K3NaS2O8 (P-3m1), at 7.5 GPa; DFT (PBEsol); electron effective mass 0.52 m_e
tetragonal K2OsCl5Br (I4mm); DFT (r2SCAN); net magnetic moment μ 0.22 μ_B/atom
cubic LiPbTiH6 (F-43m); WC; net magnetic moment μ 0.05 μ_B/atom
monoclinic MgZn2S3 (Cm), Cm ordering; HSEsol; theoretical VBM–CBM gap 3.65 eV
trigonal InScNP (P3m1); DFT (LDA); min. optical phonon freq. at Γ (imag. as negative) 93.02 cm⁻¹
rhombohedral SrZrN2 (R-3m), biaxial ε_∥ = -2.4%, (0001) plane; BLYP; theoretical direct band gap 0.799 eV
cubic Mg4GeSiO8 (F-43m); MACE-MPA-0+D3(BJ) (machine-learned potential); G_VRH 105.7 GPa; Young's modulus (Voigt–Reuss–Hill average) 261.1 GPa; single-crystal elastic constant C11 286.8 GPa; single-crystal elastic constant C12 103.1 GPa; single-crystal elastic constant C44 116.1 GPa; VRH Poisson's ratio 0.235
rhombohedral In4GaAl2Sb7 (R3m); MACE-MPA-0 (machine-learned potential); G_VRH 19.84 GPa; Young's modulus (Voigt–Reuss–Hill average) 51.70 GPa; single-crystal elastic constant C11 75.03 GPa; single-crystal elastic constant C12 29.76 GPa; single-crystal elastic constant C13 24.97 GPa; single-crystal elastic constant C33 83.71 GPa